1. α-cristobalite SiO2(101) with 4.9 single silanols per nm², reaction O-Sn(NMe2)3* + H2 → O-SnH(NMe2)2* + HNMe2 (co-reactant's ligand exchange; following O-H* + Sn(NMe2)4 → O-Sn(NMe2)3* + HNMe2; the grafted Sn is bonded to one O of the surface), 1.63 nm² cell: HSE06-D3(BJ)//r²SCAN+rVV10 with a ωB97M-V cluster correction (remark: not checked against measurements) energy of adsorption of the unreacted species (exothermic taken as negative) -0.11 eV, energy of the separated products relative to the separated reactants -0.07 eV, energy of the adsorbed products relative to the separated reactants, prior to desorption -0.58 eV, energy of desorption of the volatile reaction product 0.51 eV